First-principles data

[ωB97M-V//ωB97X-D3(BJ)] H⁺ + Mn + 2e⁻ channel in the electron ionization of gas-phase MnH (remark: not checked against measurements; a ground state's spin is unsure): thermochemical threshold energy at 0 K = 14.90 eV
[PBE0-D3(BJ)//ωB97X-D3(BJ)] gas-phase dissociative ionization e⁻ + Te(vinyl)2 → Te(vinyl)⁺ + C2H3 + 2 e⁻ (remark: not checked against measurements): thermochemical threshold energy at 0 K = 10.79 eV
[PBE0-D3(BJ)//ωB97X-D3(BJ)] gas-phase EI fragmentation pathway AcOH + e⁻ → [HOCO]⁺ + CH3 + 2e⁻, parent molecule: acetic acid: thermochemical threshold energy at 0 K = 12.08 eV
[B2GP-PLYP-D3(BJ)//ωB97X-D3(BJ)] gas-phase EI fragmentation pathway Sc(SH)3 + e⁻ → [Sc(SH)2]⁺ + SH + 2e⁻ (remark: not checked against measurements): thermochemical threshold energy at 0 K = 10.70 eV
[CCSD(T)//ωB97X-D3(BJ)] dissociative ionization of gaseous MnO2F into MnO2 + F⁺ + 2 e⁻ by electron impact (remark: not checked against measurements; some of this molecule's thresholds have a large triples correction; a ground state's spin is unsure; spin-contaminated): thermochemical threshold energy at 0 K = 21.93 eV
[r2SCAN-D4//ωB97X-D3(BJ)] gas-phase negative ion formation via e⁻ + GeCl3(NH2) → GeCl2(NH2) + Cl⁻ (remark: not checked against measurements): thermochemical threshold energy at 0 K = 0.17 eV
[B2GP-PLYP-D3(BJ)//ωB97X-D3(BJ)] dissociative ionization of gaseous GeH3F into GeH2F + H⁺ + 2 e⁻ by electron impact (remark: not checked against measurements): thermochemical threshold energy at 0 K = 17.10 eV
[B2GP-PLYP-D3(BJ)//ωB97X-D3(BJ)] the gas-phase dissociative electron attachment e⁻ + Ni(C2H4)(CO) → Ni(C2H4)⁻ + CO (remark: not checked against measurements): thermochemical threshold energy at 0 K = 2.64 eV
[B2GP-PLYP-D3(BJ)//ωB97X-D3(BJ)] gas-phase electron-impact dissociative ionization e + RuO2Cl2 → RuOCl2⁺ + O + 2e (remark: not checked against measurements; spin-contaminated): thermochemical threshold energy at 0 K = 14.12 eV
[r2SCAN-D4//ωB97X-D3(BJ)] the gas-phase dissociative electron attachment e⁻ + InCl2(NH3) → InCl2⁻ + NH3 (remark: not checked against measurements): thermochemical threshold energy at 0 K = -2.28 eV
[ωB97M-V//ωB97X-D3(BJ)] the gas-phase dissociative ionization e⁻ + Ta(NtBu)Br → TaBr + NtBu⁺ (rearranged) + 2 e⁻ (remark: not checked against measurements; includes a large, rough spin-orbit shift; a ground state's spin is unsure; spin-contaminated): thermochemical threshold energy at 0 K = 11.82 eV
[ωB97M-V//ωB97X-D3(BJ)] dissociative ionization of gaseous BiOF into BiO + F⁺ + 2 e⁻ by electron impact (remark: not checked against measurements): thermochemical threshold energy at 0 K = 21.33 eV